{"formula": "O vacancy with 2 H atoms added near the interface between amorphous Al2O3 and β-Ga2O3(-201)", "case": "in the amorphous Al2O3, 3.1 Å away from interface 1", "xc": "HISS", "remark": "one site in one model; a metastable level in HSE06; its depth differs with its charge; the same calculation in HSE06 missed its lab check", "(+3/+2) charge-state transition level above the valence-band edge of β-Ga2O3 [eV]": 1.79}
{"formula": "interstitial H near the interface of amorphous SiO2 on β-Ga2O3(010)", "case": "0.0 Å into the β-Ga2O3 from interface 2, bonded to 1 O at charge +1, bonded to 1 Ga at charge -1", "xc": "HISS", "remark": "one site in one model; a metastable level in HSE06; the H stays a proton, with its electrons on the stack's own atoms; the same calculation in HSE06 missed its lab check", "(+1/0) charge-state transition level above the valence-band edge of β-Ga2O3 [eV]": 5.19, "(0/-1) charge-state transition level above the valence-band edge of β-Ga2O3 [eV]": 4.90}